When the (001) surface of anatase (I41/amd) TiO2 (with water at a chemical potential of -1.0 eV from a free molecule's energy at 0 K, lowest termination found) is calculated with r2SCAN+rVV10 (remark: not checked against measurements), the water coverage is 5.3 H2O per nm².
When the (011) surface of monoclinic (P21/c) ZrO2 (with water at a chemical potential of -1.0 eV from a free molecule's energy at 0 K, lowest termination found) is calculated with r2SCAN+rVV10 (remark: not checked against measurements), the water coverage is 7.9 H2O per nm².